Task: estimate the BLYP result for NiPdF2 [#166].
Answer: magnetic moment 0.44 μB/atom

Q: What does HSE12 give for V(Sr)[0] in strontium iron niobate (Sr2FeNbO6) [#14] (40-atom cell) (remark: not the ground state; doubtful)?
A: The theoretical widest gap near the Fermi level is 2.164 eV, the net spin moment of the cell is 18 μB and the largest spin moment on one atom is 4.071 μB.
Experiment gives undoped Sr2FeNbO6 (cubic double perovskite, Fm-3m) a band gap of 2.06 eV.

Q: What does DFT (PBEsol) give for a (11-20) slab of ZrBaP2 [#166] (3.9 Å film)?
A: The surface energy is 0.71 J/m2.

Task: estimate the HSE06@PBE result for Zn6SSe2Te3 [Pm].
Answer: theoretical widest gap near the Fermi level 1.860 eV and theoretical gap between filled and empty levels 1.860 eV